CuBS2 (I-42d) | DD-RSH-CAM with spin-orbit coupling | computed smallest vertical gap relative to the band gap Eg, both from DD-RSH-CAM: 0.00 eV
La₃SnO (110) surface (Pm-3m) | r²SCAN+rVV10 | work function: 2.52 eV
Ba₄Ti₃O₁₀ (Fmm2) | r2SCAN meta-GGA | atomic volume: 14.0 Å3/atom
Fe₂MoAl (Fm-3m), wavelength: 633, thickness: 10 | r²SCAN, from the optical spectrum | ħω_p (Drude): 4.26 eV
SrLa₂O₄ (Fd-3m) | perturbation theory (r²SCAN) | ε∞ used in AMSET: 3.6
TmTaO4 (P2/c), element: O, site: O2 | the Bethe-Salpeter equation for an X-ray absorption spectrum (on r²SCAN's bands) | O K-edge XANES first-peak cross section (BSE): 1.35 Mb
ZnZr4N3 (P63/mmc) | r2SCAN meta-GGA | formation energy per atom: -1.51 eV/atom
KSiH₃ (110) surface (Pnma) | r²SCAN+rVV10 | surface energy per unit area: 0.26 J m-2
Cu₂ZnSiTe₂Se₂ (C2) | r2SCAN meta-GGA | density: 5.52 g/cc | energy above the lowest-energy combination of other phases: 43 meV/atom
Co₉Ge₄B₂ (110) surface (I-42m) | r2SCAN meta-GGA | surface energy per unit area: 1.58 J m-2
Ni₂Zn₃Ge (331) surface (Fd-3m), NSP calculation | r2SCAN meta-GGA | surface energy per unit area: 1.40 J m-2
LiSc₃Ru₂ (P4/mmm) | r2SCAN meta-GGA | bulk modulus B0: 58 GPa